Computed values

Calculations on Ni$_{2}$Ti (space group Cmcm) (uniaxial [010] strain of +2%) with HISS yield a lowest Γ-point phonon frequency excluding acoustic modes (imaginary reported as negative) of 52.83 cm-1.
With r²SCAN, we obtain for Ru$_{2}$LaGeP (space group I4mm) (+2% biaxial (001) strain at constant perpendicular cell length) a lowest Γ-point phonon frequency excluding acoustic modes (imaginary reported as negative) of 98.37 cm-1.
Calculations on La2MnFeO6 (space group R-3) with SevenNet-l3i5 (machine-learned potential) yield a lowest Γ-point phonon frequency excluding acoustic modes (imaginary reported as negative) of -256.2 cm-1.
With HSE06, we obtain for SnTlYI$_{6}$ (space group P312) a lowest Γ-point phonon frequency excluding acoustic modes (imaginary reported as negative) of 13.92 cm-1.
Calculations on Zn$_{2}$CdSe$_{3}$ (space group Imm2) (under an applied pressure of 1 GPa) with r²SCAN yield a lowest Γ-point phonon frequency excluding acoustic modes (imaginary reported as negative) of 49.76 cm-1, an average high-frequency dielectric constant of 6.469 and a direction-averaged n(0) of 2.543.
Calculations on chalcopyrite cadmium silicon diarsenide (space group I$\bar{4}$2d) (sheared by +3% between the [110] and [001] axes) with PBEsol yield a lowest Γ-point phonon frequency excluding acoustic modes (imaginary reported as negative) of 44.67 cm-1.
With PBEsol, we obtain for In$_{4}$RbI$_{5}$ (space group I4/m) a lowest Γ-point phonon frequency excluding acoustic modes (imaginary reported as negative) of 18.66 cm-1, an average high-frequency dielectric constant of 6.822 and a direction-averaged n(0) of 2.612.
With r²SCAN, we obtain for BiSc$_{2}$NaO$_{6}$ (space group R3) a lowest Γ-point phonon frequency excluding acoustic modes (imaginary reported as negative) of 148.7 cm-1.
Calculations on rhombohedral BiBa$_{2}$SbO$_{6}$ (constrained to the Sr$_{2}$BiSbO$_{6}$ lattice) with PBEsol+U+D3(BJ) yield a lowest Γ-point phonon frequency excluding acoustic modes (imaginary reported as negative) of 58.24 cm-1.
With PBEsol, we obtain for antimonic oxide (space group Fdd2) ((001)-plane biaxial strain: +2%) a lowest Γ-point phonon frequency excluding acoustic modes (imaginary reported as negative) of 92.29 cm-1.
With r²SCAN, we obtain for BiSrPO$_{6}$ (space group P312) (constrained to the BaBiPO$_{6}$ lattice) a lowest Γ-point phonon frequency excluding acoustic modes (imaginary reported as negative) of 88.60 cm-1, an average high-frequency dielectric constant of 3.874 and a direction-averaged n(0) of 1.968.
With MACE-MPA-0 (machine-learned potential), we obtain for LiInO2 (space group I-42d) a lowest Γ-point phonon frequency excluding acoustic modes (imaginary reported as negative) of 120.8 cm-1.